HSE06 hybrid DFT gives SnInCuTe₃Se (P1) a mixing energy relative to CuInSnTe₄ and CuInSnSe₄ in the I4̄ structure of 6.425 meV per atom.